a-SiO<sub>2</sub> (4.1 OH/nm²), band of the O-H stretch of hydrogen-bonded OH bonded to Si (the higher in wavenumber of 2 such; 2 modes per cell), 1.5 nm² surface cell | DFT-PBEsol (remark: one small patch, and a learned potential made the glass) | d<sub>avg</sub> of the bonds involved in the stretching mode: 0.989 Å